First-principles data

cubic ruthenium monoaluminide (Pm-3m, cubic), random vacancies on the Al sublattice, 11.8 per 100 lattice sites, or 24% of the Al sites, begun with parallel moments, atoms at rest, averaged over directions, two spin channels in parallel
functional: LDA + Kubo-Greenwood on PBEsol geometries
remark: spin mixing could raise it; relaxed without spin
electrical resistivity in the T → 0 limit: 74.7 μΩ-cm
ρ<sub>res</sub>/c (c = defect concentration): 6.3 μΩ cm per % of sites